Relaxed structures from a DFT study of these cases:
- an O vacancy with added H near the interface of orthorhombic Hf0.5Zr0.5O2(100) on amorphous SiO2
- an O vacancy near the interface of orthorhombic Hf0.5Zr0.5O2(100) on amorphous SiO2

They can include metastable forms and reference structures, such as a clean host or a free molecule. Learned potentials proposed many of the starting structures, and made any amorphous part.

A periodic cell (HHf25O173Si37Zr25, charge +1), relaxed in r2SCAN:
261
Lattice="11.3069 0 0 0.0483 11.343 0 0 0 25.8547" pbc="T T T"
O 6.55 1.096 0.04
O 3.033 6.047 0.047
O 9.776 7.951 0.033
O 10.817 4.868 0.098
O 11.259 10.242 0.055
O 0.558 6.903 0.16
O 5.048 7.648 0.234
O 7.335 8.876 0.249
O 5.058 4.175 0.304
O 2.476 10.956 0.328
Zr 2.415 1.856 0.981
Zr 9.07 4.146 1.01
Hf 1.423 5.207 0.993
Hf 3.624 9.296 1.034
Zr 11.331 8.58 1.243
Zr 6.807 10.751 1.192
Hf 5.945 2.771 1.311
Zr 4.736 5.836 1.294
Hf 10.295 0.63 1.395
Hf 8.254 7.397 1.375
O 10.47 2.826 1.604
O 4.204 1.733 1.812
O 6.667 6.147 1.827
O 1.939 8.449 1.833
O 8.724 10.677 1.788
O 0.922 0.995 2.332
O 5.326 10.073 2.345
O 1.772 3.436 2.394
O 7.657 3.29 2.462
O 3.074 5.531 2.479
O 8.911 5.588 2.579
O 4.199 7.853 2.633
O 9.895 7.923 2.572
O 6.441 1.018 2.684
O 11.003 10.219 2.655
O 0.647 6.187 2.83
O 5.232 4.118 2.935
O 7.48 8.572 2.994
O 3.022 10.722 2.981
O 9.681 1.289 3.271
Zr 0.098 2.72 3.54
Zr 4.579 0.495 3.622
Zr 2.442 7.356 3.62
Zr 7.048 5.108 3.668
Zr 9.237 9.723 3.713
Hf 1.236 10.867 3.917
Hf 3.363 4.056 3.978
Hf 10.284 6.317 4.007
Hf 5.669 8.581 3.954
Hf 7.868 1.758 4.058
O 3.455 1.992 4.399
O 10.306 4.197 4.394
O 5.798 6.514 4.441
O 1.217 8.778 4.436
O 7.95 11.028 4.536
O 0.49 1.266 4.96
O 2.739 5.795 5.023
O 5.033 10.324 5.011
O 7.242 3.55 5.068
O 9.535 8.09 5.059
O 1.654 3.539 5.224
O 8.473 5.808 5.208
O 3.898 8.071 5.226
O 6.119 1.288 5.318
O 10.694 10.375 5.255
O 4.625 4.231 5.663
O 0.182 6.507 5.672
O 6.889 8.77 5.699
O 2.453 11.076 5.662
O 9.119 2.007 5.762
Zr 2.27 1.796 6.264
Zr 9.062 4.064 6.307
Zr 4.548 6.334 6.265
Zr 11.339 8.63 6.266
Zr 6.803 10.87 6.314
Hf 10.324 0.616 6.607
Hf 1.333 5.107 6.632
Hf 8.095 7.415 6.595
Hf 3.607 9.673 6.599
Hf 5.805 2.885 6.664
O 10.91 3.969 7.125
O 6.4 6.196 7.077
O 1.889 8.554 7.095
O 4.094 1.735 7.163
O 8.648 10.822 7.158
O 0.785 1.127 7.563
O 3.103 5.654 7.641
O 9.871 7.947 7.636
O 7.59 3.43 7.717
O 5.351 10.223 7.662
O 8.748 5.685 7.841
O 4.243 7.967 7.839
O 11.001 10.216 7.822
O 1.945 3.392 7.946
O 6.485 1.157 7.968
O 0.715 6.253 8.319
O 7.481 8.553 8.316
O 3.017 10.818 8.348
O 9.729 1.75 8.411
O 5.191 3.953 8.403
Zr 6.909 5.221 8.922
Zr 2.466 7.422 8.867
Zr 9.18 9.737 8.897
Zr 4.704 0.641 8.971
Zr 0.136 2.882 8.955
Hf 1.184 10.826 9.148
Hf 10.184 6.424 9.185
Hf 5.66 8.703 9.29
Hf 7.893 1.93 9.358
Hf 3.382 4.028 9.363
O 1.174 8.768 9.635
O 5.66 6.61 9.665
O 10.281 4.359 9.818
O 3.485 1.968 9.985
O 8.241 11.279 9.952
O 0.596 1.22 10.102
O 2.689 5.822 10.241
O 9.578 8.161 10.234
O 5.107 10.465 10.26
O 7.265 3.711 10.415
O 8.38 5.986 10.403
O 10.678 10.39 10.364
O 3.856 8.204 10.526
O 6.149 1.463 10.63
O 1.574 3.543 10.665
O 6.992 8.96 10.924
O 4.629 4.304 11.043
O 11.282 6.553 11.021
O 9.132 2.215 11.137
O 2.226 10.847 11.12
Zr 4.414 6.41 11.449
Zr 2.138 1.559 11.544
Zr 9.007 4.293 11.508
Zr 0.111 8.679 11.458
Hf 9.974 0.425 11.676
Zr 6.709 10.97 11.687
Hf 8.213 7.579 11.843
Hf 1.185 5.268 11.881
Hf 5.872 3.064 12.133
O 6.351 6.404 12.147
O 1.81 8.241 12.285
Hf 3.336 9.521 12.312
O 10.821 4 12.547
O 0.236 1.498 12.62
O 8.44 11.119 12.587
O 2.966 5.821 12.84
O 9.862 8.217 12.898
O 10.962 10.353 12.948
O 3.448 1.01 12.982
O 8.751 5.835 12.999
O 6.061 1.288 13.146
O 5.146 10.405 13.099
O 7.423 3.837 13.242
O 4.581 7.769 13.175
O 1.825 3.277 13.359
Si 0.208 2.869 13.465
O 7.257 8.324 13.52
O 4.489 3.451 13.578
Si 6.075 7.269 13.565
Si 4.773 0.519 13.802
O 0.762 5.881 13.795
Si 10.316 9.316 14.035
Si 7.79 5.185 14.163
O 2.68 9.893 14.164
Si 2.245 6.154 14.339
Si 3.134 3.535 14.422
O 6.461 6.057 14.615
O 0.289 8.752 14.831
O 10.845 2.626 14.874
O 2.868 4.925 15.196
O 2.516 7.479 15.196
Si 1.859 8.967 15.188
O 9.197 9.667 15.152
O 4.763 0.68 15.426
O 2.901 2.391 15.539
O 8.675 5.014 15.501
O 0.326 0.312 15.968
Si 11.002 1.767 16.246
Si 4.155 1.855 16.402
O 9.482 7.406 16.425
O 5.164 3.137 16.568
Si 9.218 8.997 16.648
Si 9.416 5.818 16.716
O 1.793 9.601 16.7
O 9.531 1.512 16.873
O 10.837 5.095 17.019
O 0.57 2.702 17.233
Si 0.547 10.533 17.153
O 10.476 9.692 17.418
O 7.584 3.099 17.488
O 7.828 9.241 17.493
Si 6.095 3.601 17.815
O 3.712 1.417 17.908
Si 8.787 2.246 18.112
Si 11.192 3.904 18.077
O 8.668 5.622 18.116
O 6.131 5.188 18.191
O 0.777 0.074 18.49
O 9.884 3.233 18.794
Si 7.383 5.859 19.027
Si 7.146 8.987 18.969
O 8.167 1.179 19.148
O 5.574 2.777 19.101
O 0.888 4.412 19.213
O 5.53 9.129 19.247
O 7.382 7.435 19.329
Si 4.282 1.857 19.379
O 1.412 6.962 19.7
O 7.835 10.031 20.006
Si 0.399 11.007 19.993
O 0.748 9.455 20.061
O 4.722 0.531 20.17
Si 8.536 0.093 20.287
Si 1.331 5.47 20.32
O 10.155 11.198 20.264
O 3.335 2.67 20.44
O 7.551 5.073 20.426
Si 1.639 8.271 20.627
O 3.193 8.722 20.593
Si 4.804 8.831 20.686
O 2.803 5.152 20.89
O 1.108 0.547 21.109
O 5.213 4.286 21.305
Si 3.67 3.925 21.442
O 5.391 7.473 21.35
O 0.328 5.481 21.605
Si 6.732 4.578 21.721
Si 4.754 0.199 21.758
O 8.187 0.697 21.751
O 5.174 9.98 21.782
O 1.005 7.961 22.098
O 7.438 3.232 22.27
O 3.333 0.447 22.444
Si 1.763 0.678 22.558
O 5.774 1.161 22.555
Si 7.307 1.673 22.697
Si 0.526 6.567 22.8
O 6.655 5.743 22.852
Si 5.645 7.009 22.877
O 3.4 3.705 23.036
O 1.429 2.125 23.255
O 4.24 6.699 23.597
O 1.246 10.896 23.608
O 10.503 6.549 23.718
O 1.772 6.217 23.755
O 6.337 8.196 23.755
Si 2.598 2.894 24.17
Si 2.955 6.996 24.55
H 0.316 1.769 24.836
Si 7.823 1.728 25.007
O 3.375 1.777 25.015
O 2.803 8.517 25.076
Si 5.968 8.666 25.233
Si 1.193 10.976 25.201
Si 10.312 6.422 25.337
O 1.914 3.616 25.517
O 9.175 1.085 25.587
O 0.577 1.212 25.59
O 5.253 10.084 25.568
O 7.675 3.238 25.667
O 8.706 5.895 25.764

A periodic cell (HHf25O173Si37Zr25, charge +3), relaxed in r2SCAN:
261
Lattice="11.3069 0 0 0.0483 11.343 0 0 0 25.8547" pbc="T T T"
O 6.577 1.444 0.022
O 3.025 5.948 0.027
O 8.65 5.908 0.04
O 7.34 8.934 0.134
O 5.034 7.718 0.165
O 9.775 7.944 0.163
O 5.355 4.379 0.264
O 0.473 6.793 0.302
O 11.332 10.062 0.282
O 2.499 10.931 0.308
O 8.66 0.172 0.421
Hf 1.283 5.013 0.918
Hf 3.562 9.231 0.869
Zr 2.378 1.741 1.001
Zr 9.242 4.277 1.159
Zr 6.647 10.742 1.18
Hf 5.795 2.854 1.335
Zr 4.667 5.928 1.313
Hf 10.486 0.454 1.442
Hf 8.176 7.511 1.376
Zr 11.301 8.374 1.524
O 4.2 1.757 1.866
O 1.934 8.685 1.924
O 11.024 4.042 1.978
O 6.557 6.482 1.998
O 7.566 3.42 2.216
O 5.093 10.154 2.25
O 0.831 1.066 2.473
O 2.014 3.319 2.48
O 2.927 5.603 2.474
O 6.507 0.989 2.648
O 4.19 7.848 2.587
O 8.832 5.647 2.668
O 7.443 9.26 2.668
O 9.66 1.822 2.762
O 9.641 7.965 2.753
O 10.639 10.29 2.763
O 5.17 4.285 2.901
O 0.574 6.633 2.907
O 2.928 11.01 3.135
Zr 0.254 2.868 3.644
Zr 2.436 7.433 3.644
Zr 4.555 0.6 3.667
Zr 7.006 5.223 3.7
Hf 5.633 8.681 3.869
Hf 7.934 1.888 3.954
Hf 3.372 4.15 3.996
Hf 10.278 6.325 4.117
Zr 9.074 9.581 4.093
Hf 1.178 10.907 4.052
O 3.554 2.123 4.521
O 10.361 4.29 4.524
O 5.887 6.706 4.507
O 1.224 8.876 4.5
O 8.179 11.291 4.519
O 0.446 1.307 5.029
O 7.285 3.597 4.953
O 5.136 10.374 4.97
O 2.78 5.881 5.051
O 1.647 3.608 5.22
O 9.647 8.024 5.235
O 3.955 8.189 5.191
O 6.167 1.372 5.282
O 8.441 5.846 5.26
O 7.257 8.94 5.393
O 10.692 10.368 5.371
O 4.727 4.367 5.647
O 9.2 2.082 5.657
O 0.254 6.552 5.719
O 2.459 11.151 5.723
Zr 2.299 1.861 6.328
Zr 9.107 4.099 6.333
Zr 4.566 6.431 6.295
Zr 6.858 11.013 6.295
Zr 0.101 8.651 6.397
Hf 3.649 9.753 6.631
Hf 10.335 0.688 6.655
Hf 5.816 2.953 6.651
Hf 1.368 5.174 6.702
Hf 8.122 7.444 6.679
O 6.411 6.306 7.112
O 1.97 8.606 7.127
O 4.131 1.791 7.178
O 10.947 4.038 7.176
O 8.672 10.881 7.168
O 0.815 1.177 7.606
O 5.42 10.29 7.601
O 7.592 3.487 7.667
O 3.151 5.721 7.674
O 9.898 7.986 7.716
O 4.293 8.04 7.838
O 6.53 1.215 7.945
O 1.997 3.438 7.944
O 8.765 5.737 7.869
O 11.025 10.27 7.884
O 0.758 6.324 8.348
O 7.481 8.637 8.255
O 9.74 1.829 8.382
O 5.218 3.993 8.403
O 3.069 10.865 8.373
Zr 2.529 7.479 8.927
Zr 9.211 9.781 8.944
Zr 4.762 0.696 8.987
Zr 0.184 2.929 8.993
Zr 6.929 5.25 8.954
Hf 10.218 6.454 9.238
Hf 1.228 10.864 9.195
Hf 5.7 8.742 9.314
Hf 7.927 1.963 9.379
Hf 3.425 4.069 9.402
O 1.201 8.804 9.648
O 5.697 6.651 9.682
O 10.307 4.391 9.833
O 8.258 11.319 9.945
O 3.525 2.003 9.995
O 0.619 1.257 10.129
O 5.169 10.506 10.232
O 2.732 5.866 10.27
O 9.597 8.198 10.262
O 7.308 3.735 10.403
O 8.41 6.01 10.43
O 10.707 10.427 10.408
O 3.901 8.249 10.538
O 6.179 1.495 10.63
O 1.607 3.587 10.637
O 7.044 8.982 10.908
O 11.315 6.584 11.041
O 9.17 2.231 11.145
O 4.674 4.338 11.058
O 2.242 10.864 11.146
Zr 9.041 4.312 11.538
Zr 4.45 6.452 11.486
Zr 0.141 8.708 11.492
Zr 2.184 1.583 11.557
Hf 10.024 0.452 11.734
Zr 6.741 10.989 11.703
Hf 1.238 5.31 11.903
Hf 8.245 7.595 11.877
Hf 5.902 3.077 12.159
O 6.381 6.43 12.171
O 1.847 8.242 12.289
Hf 3.344 9.55 12.39
O 10.878 4.022 12.532
O 0.292 1.517 12.643
O 8.467 11.138 12.593
O 3.022 5.842 12.871
O 9.91 8.207 12.907
O 3.484 0.985 12.976
O 8.783 5.845 13.028
O 10.978 10.356 13.001
O 5.186 10.408 13.105
O 6.091 1.291 13.155
O 7.454 3.852 13.235
O 4.615 7.8 13.203
O 1.921 3.311 13.269
Si 0.306 2.914 13.445
O 7.284 8.357 13.522
O 4.54 3.44 13.599
Si 6.11 7.295 13.596
Si 4.808 0.519 13.819
O 0.814 5.878 13.814
Si 10.349 9.284 14.074
Si 7.819 5.185 14.19
O 2.693 9.885 14.225
Si 3.171 3.522 14.423
Si 2.293 6.145 14.377
O 6.504 6.08 14.636
O 0.326 8.711 14.846
O 11.109 2.72 14.906
O 2.903 4.897 15.212
O 2.564 7.465 15.237
O 9.201 9.552 15.172
Si 1.881 8.941 15.253
O 4.745 0.658 15.436
O 2.852 2.341 15.48
O 8.688 4.944 15.517
O 0.347 0.26 15.994
Si 11.088 1.755 16.206
Si 4.061 1.798 16.41
O 9.515 1.617 16.528
O 9.556 7.284 16.483
O 5.029 3.098 16.615
Si 9.226 8.869 16.664
Si 9.416 5.701 16.775
O 1.779 9.556 16.763
O 10.804 4.934 17.103
Si 0.518 10.486 17.193
O 0.576 2.575 17.347
O 7.467 2.952 17.418
O 10.443 9.639 17.428
O 7.798 9.021 17.452
O 3.582 1.344 17.896
Si 8.725 2.071 17.856
Si 6.013 3.461 17.852
O 8.613 5.474 18.141
Si 11.09 3.727 18.166
O 6.073 5.029 18.276
O 0.706 0.003 18.549
O 8.231 0.727 18.588
O 9.747 2.985 18.737
Si 7.106 8.788 18.921
O 5.518 2.576 19.118
Si 7.344 5.686 19.082
O 5.49 8.969 19.157
Si 4.158 1.741 19.38
O 0.667 4.234 19.396
O 7.33 7.261 19.375
O 1.271 6.821 19.695
O 7.814 9.835 19.934
O 0.61 9.319 20.039
Si 0.297 10.886 20.03
Si 8.51 11.286 19.971
O 4.496 0.384 20.167
O 10.058 11.132 20.313
O 3.248 2.591 20.447
Si 1.167 5.365 20.395
O 3.12 8.609 20.405
O 7.51 4.888 20.486
Si 1.574 8.163 20.549
Si 4.724 8.689 20.571
O 2.643 5.051 20.964
O 7.842 0.886 21.112
O 1.027 0.353 21.185
O 5.108 4.219 21.299
O 5.277 7.332 21.28
Si 3.565 3.84 21.457
Si 4.616 0.019 21.739
O 0.172 5.479 21.687
O 5.082 9.814 21.698
Si 6.622 4.469 21.765
O 1.098 7.904 22.093
Si 7.176 1.51 22.398
O 3.243 0.202 22.542
O 5.669 0.966 22.527
O 7.235 3.126 22.453
Si 1.675 0.496 22.632
Si 0.457 6.601 22.818
Si 5.554 6.939 22.816
O 6.564 5.674 22.859
O 3.329 3.622 23.065
O 1.42 1.966 23.286
O 4.15 6.646 23.55
O 8.056 0.974 23.691
O 10.434 6.806 23.728
O 6.259 8.16 23.662
O 1.109 10.774 23.723
O 1.63 6.139 23.834
Si 2.532 2.775 24.172
Si 2.889 6.879 24.527
H 9.536 2.948 24.732
O 3.408 1.785 25.095
O 2.729 8.406 25.063
Si 5.973 8.699 25.123
Si 8.049 1.283 25.239
Si 10.262 6.449 25.304
Si 1.096 10.946 25.305
O 8.985 2.657 25.481
O 1.829 3.501 25.539
O 10.715 4.817 25.546
O 5.3 10.16 25.489
O 0.455 1.088 25.79

A periodic cell (HHf25O173Si37Zr25, charge +3), relaxed in r2SCAN:
261
Lattice="11.3069 0 0 0.0483 11.343 0 0 0 25.8547" pbc="T T T"
O 8.67 5.908 0.003
O 3.011 5.957 0.03
O 6.701 1.321 0.12
O 9.743 8.006 0.121
O 7.309 8.879 0.138
O 9.218 2.205 0.199
O 5.013 7.669 0.15
O 11.312 10.146 0.239
O 8.748 11.12 0.158
O 5.384 4.321 0.273
O 0.46 6.865 0.288
O 2.53 10.922 0.323
Hf 1.253 5.067 0.946
Hf 3.537 9.186 0.853
Zr 2.398 1.781 1.004
Zr 9.282 4.183 1.052
Zr 6.58 10.676 1.235
Zr 4.665 5.883 1.303
Hf 10.496 0.648 1.398
Hf 5.828 2.808 1.366
Hf 8.184 7.439 1.372
Zr 11.27 8.462 1.484
O 4.228 1.714 1.876
O 11.024 3.916 1.923
O 1.901 8.675 1.91
O 6.545 6.454 1.991
O 7.57 3.396 2.273
O 5.04 10.114 2.279
O 0.826 1.066 2.454
O 2.022 3.303 2.521
O 2.946 5.576 2.472
O 8.853 5.607 2.608
O 4.164 7.815 2.573
O 6.515 0.925 2.682
O 9.659 7.951 2.721
O 7.421 9.229 2.667
O 10.551 10.357 2.687
O 9.677 1.767 2.908
O 5.171 4.238 2.904
O 0.579 6.526 2.853
O 2.9 11.007 3.16
Zr 2.411 7.397 3.626
Zr 4.532 0.575 3.693
Zr 0.246 2.866 3.678
Zr 7.031 5.181 3.675
Hf 5.607 8.634 3.888
Hf 7.92 1.87 3.995
Hf 3.372 4.127 4.005
Hf 1.14 10.896 4.036
Hf 10.273 6.316 4.085
Zr 9.078 9.594 4.056
O 1.161 8.846 4.442
O 3.546 2.1 4.539
O 10.352 4.286 4.513
O 5.865 6.659 4.492
O 8.158 11.263 4.557
O 0.439 1.294 5.032
O 7.265 3.589 4.986
O 2.762 5.862 5.042
O 5.112 10.346 4.988
O 1.643 3.588 5.239
O 8.437 5.839 5.228
O 9.627 8.023 5.201
O 3.93 8.164 5.179
O 6.15 1.349 5.303
O 7.219 8.911 5.395
O 10.678 10.363 5.354
O 9.178 2.077 5.695
O 4.701 4.34 5.667
O 0.239 6.538 5.697
O 2.421 11.118 5.725
Zr 2.288 1.837 6.338
Zr 9.089 4.1 6.337
Zr 4.555 6.404 6.289
Zr 6.842 10.983 6.308
Zr 0.079 8.636 6.377
Hf 3.63 9.735 6.63
Hf 10.319 0.674 6.662
Hf 5.806 2.935 6.666
Hf 1.352 5.161 6.697
Hf 8.105 7.436 6.659
O 6.403 6.286 7.101
O 1.951 8.578 7.1
O 4.117 1.771 7.191
O 10.932 4.025 7.173
O 8.659 10.868 7.176
O 0.798 1.163 7.613
O 5.4 10.273 7.619
O 7.585 3.473 7.683
O 3.135 5.704 7.667
O 9.882 7.972 7.696
O 4.278 8.023 7.827
O 1.98 3.424 7.95
O 8.755 5.725 7.855
O 11.012 10.253 7.874
O 6.515 1.198 7.957
O 7.467 8.622 8.243
O 0.741 6.312 8.338
O 9.731 1.809 8.395
O 5.207 3.98 8.41
O 3.051 10.846 8.37
Zr 2.515 7.464 8.915
Zr 9.194 9.769 8.941
Zr 4.747 0.679 8.998
Zr 0.169 2.917 8.996
Zr 6.919 5.24 8.952
Hf 10.205 6.443 9.229
Hf 1.21 10.857 9.192
Hf 5.685 8.732 9.31
Hf 7.913 1.954 9.383
Hf 3.411 4.054 9.402
O 1.192 8.794 9.636
O 5.683 6.641 9.673
O 10.293 4.383 9.83
O 8.249 11.309 9.948
O 3.51 1.99 9.999
O 0.6 1.247 10.137
O 5.147 10.49 10.249
O 2.717 5.854 10.263
O 9.591 8.184 10.25
O 7.293 3.728 10.409
O 8.398 6.002 10.419
O 10.694 10.414 10.399
O 3.887 8.235 10.524
O 6.167 1.482 10.636
O 1.594 3.574 10.644
O 7.041 8.977 10.893
O 11.305 6.575 11.033
O 9.157 2.226 11.148
O 4.659 4.328 11.059
O 2.231 10.859 11.139
Zr 9.028 4.306 11.535
Zr 4.437 6.441 11.479
Zr 0.137 8.698 11.482
Zr 2.17 1.574 11.564
Hf 10.017 0.445 11.724
Zr 6.735 10.981 11.708
Hf 1.225 5.301 11.901
Hf 8.238 7.592 11.866
Hf 5.89 3.071 12.163
O 6.37 6.431 12.16
O 1.844 8.237 12.278
Hf 3.344 9.546 12.375
O 10.864 4.017 12.534
O 0.276 1.513 12.648
O 8.464 11.13 12.591
O 3.012 5.833 12.866
O 9.899 8.211 12.9
O 3.477 0.978 12.977
O 8.771 5.846 13.016
O 10.983 10.353 12.984
O 5.181 10.405 13.111
O 6.086 1.287 13.159
O 7.442 3.855 13.239
O 4.604 7.8 13.187
O 1.904 3.301 13.282
Si 0.287 2.909 13.451
O 7.274 8.361 13.509
O 4.524 3.431 13.6
Si 6.099 7.299 13.583
Si 4.801 0.516 13.823
O 0.803 5.875 13.81
Si 10.347 9.291 14.061
Si 7.808 5.194 14.182
O 2.689 9.883 14.208
Si 3.158 3.514 14.43
Si 2.283 6.139 14.371
O 6.49 6.087 14.626
O 0.322 8.712 14.834
O 11.077 2.717 14.91
O 2.889 4.894 15.212
O 2.56 7.462 15.223
Si 1.878 8.939 15.235
O 9.208 9.59 15.16
O 4.746 0.664 15.441
O 2.848 2.338 15.496
O 8.685 4.976 15.507
O 0.362 0.279 16.001
Si 11.079 1.762 16.218
Si 4.074 1.811 16.416
O 9.554 7.326 16.457
O 9.512 1.6 16.563
O 5.03 3.126 16.587
Si 9.233 8.911 16.654
O 1.788 9.554 16.744
Si 9.42 5.744 16.753
O 10.806 4.97 17.073
Si 0.543 10.495 17.189
O 0.564 2.6 17.349
O 7.473 3.017 17.371
O 7.807 9.081 17.443
O 10.457 9.668 17.424
Si 6.019 3.531 17.807
O 3.632 1.368 17.918
Si 8.707 2.124 17.857
Si 11.084 3.772 18.147
O 8.627 5.54 18.127
O 6.081 5.107 18.2
O 0.828 11.333 18.549
O 8.155 0.826 18.629
O 9.734 3.046 18.722
Si 7.112 8.855 18.913
Si 7.337 5.751 19.038
O 5.532 2.688 19.102
O 5.498 9.053 19.157
Si 4.209 1.808 19.391
O 0.665 4.292 19.367
O 7.314 7.321 19.353
O 1.295 6.874 19.693
O 7.843 9.886 19.928
Si 8.466 0.006 19.975
Si 0.319 10.927 20.028
O 0.564 9.348 20.102
O 4.632 0.489 20.203
O 10.08 11.234 20.239
O 7.486 4.941 20.434
Si 1.155 5.414 20.38
O 3.11 8.709 20.385
O 3.265 2.629 20.451
Si 1.58 8.213 20.561
Si 4.716 8.764 20.561
O 2.611 5.077 20.984
O 1.044 0.393 21.188
O 7.888 0.892 21.18
O 5.084 4.303 21.277
O 5.237 7.387 21.258
Si 3.556 3.883 21.465
Si 6.608 4.532 21.719
O 0.14 5.535 21.654
O 5.088 9.865 21.704
Si 4.678 0.084 21.768
O 1.149 7.917 22.113
Si 7.219 1.584 22.427
O 7.214 3.191 22.398
O 3.283 0.294 22.521
Si 1.709 0.558 22.626
O 5.743 0.969 22.618
O 6.568 5.736 22.815
Si 0.461 6.619 22.809
Si 5.527 6.973 22.785
O 3.357 3.66 23.079
O 1.447 2.02 23.286
O 4.136 6.642 23.532
O 6.223 8.19 23.643
O 8.156 1.179 23.727
O 10.439 6.845 23.716
O 1.168 10.821 23.718
O 1.616 6.118 23.829
Si 2.548 2.823 24.191
Si 2.877 6.866 24.513
O 2.714 8.398 25.037
O 3.429 1.818 25.103
Si 5.944 8.665 25.126
Si 8.162 1.26 25.292
Si 10.265 6.491 25.292
Si 1.148 10.987 25.302
O 5.267 10.119 25.516
H 8.988 10.319 25.508
O 1.865 3.544 25.571
O 10.754 4.873 25.566
O 0.558 1.144 25.778
